Calculations on Ag$_{6}$AuZn$_{5}$ in Immm with r2SCAN meta-GGA yield a ⟨V$_{Bader}$⟩(Ag) of 17.4 Å3, a ⟨V$_{Bader}$⟩(Au) of 20.2 Å3 and a ⟨V$_{Bader}$⟩(Zn) of 13.2 Å3.
With r2SCAN meta-GGA, we obtain for CaInF$_{3}$ in R3m a ⟨V$_{Bader}$⟩(Ca) of 12.1 Å3, a ⟨V$_{Bader}$⟩(In) of 29.3 Å3 and a ⟨V$_{Bader}$⟩(F) of 15.5 Å3.
With r2SCAN meta-GGA, we obtain for LaAu3Bi in Cmcm a ⟨V$_{Bader}$⟩(La) of 21.8 Å3, a ⟨V$_{Bader}$⟩(Au) of 24.8 Å3 and a ⟨V$_{Bader}$⟩(Bi) of 25.6 Å3.
With r2SCAN meta-GGA, we obtain for Y$_{5}$CuIn$_{4}$ in P4/mmm a ⟨V$_{Bader}$⟩(Y) of 18.2 Å3, a ⟨V$_{Bader}$⟩(Cu) of 25.4 Å3 and a ⟨V$_{Bader}$⟩(In) of 34.2 Å3.
Calculations on Hf3AuGa3 in C2/m with r2SCAN meta-GGA yield a ⟨V$_{Bader}$⟩(Hf) of 15.9 Å3, a ⟨V$_{Bader}$⟩(Au) of 23.1 Å3 and a ⟨V$_{Bader}$⟩(Ga) of 19.1 Å3.
Calculations on ScZrFeSi$_{2}$ in C2/m with r2SCAN meta-GGA yield a ⟨V$_{Bader}$⟩(Sc) of 10.7 Å3, a ⟨V$_{Bader}$⟩(Zr) of 16.0 Å3, a ⟨V$_{Bader}$⟩(Fe) of 14.7 Å3 and a ⟨V$_{Bader}$⟩(Si) of 20.0 Å3.
Calculations on Ba2Pd2Zn in C2/c with r2SCAN meta-GGA yield a ⟨V$_{Bader}$⟩(Ba) of 28.0 Å3, a ⟨V$_{Bader}$⟩(Pd) of 26.8 Å3 and a ⟨V$_{Bader}$⟩(Zn) of 22.6 Å3.
With r2SCAN meta-GGA, we obtain for Sr$_{5}$PtAg in P2$_{1}$/m a ⟨V$_{Bader}$⟩(Sr) of 33.6 Å3, a ⟨V$_{Bader}$⟩(Pt) of 54.6 Å3 and a ⟨V$_{Bader}$⟩(Ag) of 57.7 Å3.